{"compound": "VCo2Ga3", "space_group": "P4/mmm, #123", "system": "silicon at the gallium position (Si_Ga) (13-fold site), sublattice concentration 1/12", "method": "SOGGA", "remark": "doubtful: it includes the strain energy of another functional's geometry", "substitution energy [eV]": -0.48}
{"compound": "Ta5W (010) surface", "space_group": "Cmmm, #65", "system": "film thickness 13.9 Å", "method": "r²SCAN", "surface energy [J/m²]": 2.63}
{"compound": "Ag2CdGeSeTe3", "space_group": "Cm", "method": "GGA-PBEsol", "lowest optical phonon at the zone centre (negative if imaginary) [cm⁻¹]": 27.30}
{"compound": "NaLiBe2P2", "space_group": "P-3m1", "system": "(11-20) surface, 3.6 Å film", "method": "DFT-LDA", "remark": "doubtful: it includes the strain energy of another functional's geometry", "surface energy [J/m²]": 0.75}